oxygen monofluoride [C2] by HSE => calculated E<sub>g</sub> 5.12 eV